First-principles data

rhombohedral CaCN2(11-20) on top of cubic BaSnO3(110) was studied in r2SCAN+rVV10, where its work of separation W_sep equals 1.33 J/m², its shortest interatomic distance across the interface equals 2.11 Å and its interface dipole Δ equals -1.09 eV.
Within r2SCAN+rVV10, fergusonite PrNbO4(22-1) on top of cubic AlAs(111)A is found to have a work of separation W_sep of 1.55 J/m², a shortest interatomic distance across the interface of 1.74 Å and an interface dipole Δ of -0.443 eV.
Within r2SCAN+rVV10, hcp Os(0001) on top of half-Heusler VFeSb(110) (remark: this method failed a lab check: work of separation) is found to have a work of separation W_sep of 4.57 J/m².
Within r2SCAN+rVV10, body-centered tetragonal In(101) on top of trigonal Te(10-10) is found to have a shortest interatomic distance across the interface of 2.89 Å and an interface dipole Δ of -0.871 eV.
Within r2SCAN+rVV10, monoclinic Ga2O3(100) on top of cubic InP(100) is found to have a work of separation W_sep of 0.613 J/m², a shortest interatomic distance across the interface of 2.26 Å and an interface dipole Δ of -0.0425 eV.
Within r2SCAN+D4, hexagonal GeSb4Te7 (No. 164) is found to have a formation energy from the elements of -0.1 eV/atom. In the lab, it shows a formation enthalpy of -135.32 kJ/mol (layered tetradymite-like, 298 K, silver-saturated, extrapolated from 455-505 K, EMF of galvanic cells).
fluorite CaF2(111) on top of cubic KBr(100) was studied in r2SCAN+rVV10, where its work of separation W_sep equals 0.236 J/m², its shortest interatomic distance across the interface equals 2.83 Å and its interface dipole Δ equals 0.423 eV.
orthorhombic BiInO3(010) on top of orthorhombic LaYO3(100) was studied in r2SCAN+rVV10, where its work of separation W_sep equals 2.27 J/m², its shortest interatomic distance across the interface equals 2.11 Å and its interface dipole Δ equals 0.734 eV.
the BaTiO3/Ba0.5Pb0.5Sn0.25Ti0.75O3 heterojunction grown on Ba0.5Pb0.5Sn0.25Ti0.75O3(001) was studied in a dielectric-dependent hybrid with spin–orbit coupling, where its barrier height for holes going from BaTiO3 to Ba0.5Pb0.5Sn0.25Ti0.75O3 equals -0.337 eV, its calculated energy gap of BaTiO3 equals 3.18 eV and its calculated energy gap of Ba0.5Pb0.5Sn0.25Ti0.75O3 equals 2.89 eV.
Within DFT-r2SCAN, NbPt deposited on a-Al2O3 (remark: a learned potential made the glass; this method failed a lab check: effective work function on HfO₂) is found to have an effective work function of the metal on the dielectric of 4.41 eV.
Within r2SCAN+rVV10, β′-TaRu(110) on top of tetragonal AgGaS2(110) is found to have a shortest interatomic distance across the interface of 2.31 Å and an interface dipole Δ of 0.0968 eV.
P63/mmc Ti2AlC(0001) on P-3m1 CaCd2P2(10-11) was studied in r2SCAN+rVV10 (remark: this method failed a lab check: work of separation), where its work of separation W_sep equals 2.67 J/m².
Within r2SCAN+rVV10, a stack of two Sb monolayers (remark: this method failed a lab check: normal stiffness) is found to have a kn of 74.5 GPa/nm.
Within r2SCAN+rVV10, orthorhombic Si2N2O(110) on top of orthorhombic Ta3N5(001) is found to have a work of separation W_sep of 2.43 J/m², a shortest interatomic distance across the interface of 1.73 Å and an interface dipole Δ of 1.65 eV.
tetragonal MoO2(100) on top of tetragonal Hf2Si(101) was studied in r2SCAN+rVV10, where its work of separation W_sep equals 3.57 J/m², its shortest interatomic distance across the interface equals 2.04 Å and its work function of MoO2 minus that of Hf2Si equals 2.86 eV.
Pm-3n V3Sb(111) on I41/amd TbVO4(100) was studied in r2SCAN+rVV10 (remark: this method failed a lab check: work of separation), where its work of separation W_sep equals 2.23 J/m².
Within r2SCAN+rVV10, R-3m Sb2Te3(0001) on P-3m1 ZrS2(0001) is found to have a work of separation W_sep of 0.258 J/m², a shortest interatomic distance across the interface of 3.53 Å and an interface dipole Δ of -0.619 eV.
Within r2SCAN+rVV10 with HSE06 band edges, Pnma K2SO4(001) on P21/c TaON(11-1) is found to have a barrier height for holes going from K2SO4 to TaON of -1.44 eV and a barrier height for electrons going from TaON to K2SO4 of 3.07 eV.
Within r2SCAN+rVV10 with HSE06 band edges, the rhombohedral CaCN2(11-20)/cubic Rb2O(110) heterojunction, fit 3 is found to have a barrier height for holes going from CaCN2 to Rb2O of -0.709 eV and a barrier height for electrons going from Rb2O to CaCN2 of 1.40 eV.
Within r2SCAN+rVV10, orthorhombic Ta5B6(111) on top of tetragonal Ta2B(211) is found to have a work of separation W_sep of 4.62 J/m², a shortest interatomic distance across the interface of 2.14 Å and a work function of Ta5B6 minus that of Ta2B of -0.115 eV.
Within r2SCAN+rVV10, a bilayer with YOBr on top of SbI3 is found to have an interface binding energy of 9.40 meV/Å^2, a van der Waals gap of 3.67 Å and an interface dipole Δ of -0.0328 eV.
Within r2SCAN+rVV10, vacancy-ordered double perovskite Cs2ZrCl6(110) on top of cubic AlAs(110) is found to have a work of separation W_sep of 0.157 J/m², a shortest interatomic distance across the interface of 2.44 Å and an interface dipole Δ of -0.868 eV.
Within r2SCAN+rVV10 with HSE06 band edges, Cmcm Al2TiO5(010) on F-43m AlAs(110) is found to have a barrier height for holes going from Al2TiO5 to AlAs of -3.24 eV and a barrier height for electrons going from AlAs to Al2TiO5 of -0.496 eV.
Within r2SCAN+rVV10, tetragonal AcOCl(001) on top of orthorhombic Sr3Sn2O7(100) is found to have a work of separation W_sep of 0.506 J/m², a shortest interatomic distance across the interface of 2.93 Å and an interface dipole Δ of 0.614 eV.